Computed values

| Formula | Symmetry | Theory | Remark | Mixing enthalpy with respect to Fm-3m PdTl2Cl6 and Fm-3m PdTl2Br6 [meV/atom] |
|---|---|---|---|---|
| tetragonal PdTl2Br4Cl2 | I4/mmm, #139 | PET-MAD-S 1.6 (machine-learned potential) | doubtful: the cell and its end members may not have kept one structure | 0.987 |